Computed values

Formula; Symmetry; System; Method; Remark; ΔEf [eV/atom]; experiment
AuCd-type MoPt; -; -; rSCAN; doubtful: it includes the strain energy of another functional's geometry; -0.34; -
Cd2ZnSe2Te; Immm; -; GGA-PBEsol; -; -0.35; -
InGa2Sb3; C2221; -; r²SCAN; doubtful: it includes the strain energy of another functional's geometry; -0.23; -
Zr2NbN3; C2/m; -; PW91; doubtful: it includes the strain energy of another functional's geometry; -1.75; -
InGaO3; R32; -; r²SCAN; doubtful: it includes the strain energy of another functional's geometry; -1.93; -
TiMoRe2; Fm-3m; -; r²SCAN; doubtful: it includes the strain energy of another functional's geometry; -0.35; -
Li2AgAlN2; Pmn21; -; GGA-PBE; -; -0.41; -
InB2Sb3; Fmm2; -; rVV10; -; 0.75; -
2H-ZnS; -; -; GGA-PBEsol; -; -0.82; ZnS (phase not stated): formation enthalpy = -205.98 kJ/mol (298.15 K)
InBPSb; Pmm2; -; PET-OMAD-S (machine-learned potential); -; 0.17; -
LuGaO3; C2/m; -; r²SCAN; doubtful: it includes the strain energy of another functional's geometry; -2.96; -
FeSi-type OsSi; -; -; LDA; -; -0.40; formation enthalpy = -65.2 kJ/mol (298 K)
Sr2ZrTiO6; Pmm2; -; r²SCAN; doubtful; -3.53; -
BaHfTi2O7; Imma; -; GGA-PBEsol; -; -3.11; -
4H-SiC; P63mc; P63mc before relaxation; PBE+D3; doubtful: it includes the strain energy of another functional's geometry; -0.29; formation enthalpy = -66.6 kJ/mol, or -0.345 eV/atom (4H)
L12 Ni3Fe; Pm-3m; -; r²SCAN; doubtful: it includes the strain energy of another functional's geometry; -0.12; -